DFT results

luzonite-type Ga0.75Al0.25As, point defect Co_i, ordered alloy by DD-RSH-CAM -> shortest Co–As bond length, q = +2 2.51 Å, shortest Co–Al bond length, q = +1 2.56 Å
ordered AlSb0.125As0.875 (F-43m), point defect Co_Al, ordered-alloy host, Wyckoff position 16e, coordinated by 3 As and 1 Sb (mean bond length 2.49 Å) by DD-RSH-CAM -> shortest Co–As bond length, q = 0 2.48 Å, displacement of Co from the lattice site in charge state 0 0.07 Å, shortest Co–As bond length, q = -1 2.49 Å, displacement of Co from the lattice site in charge state -1 0.05 Å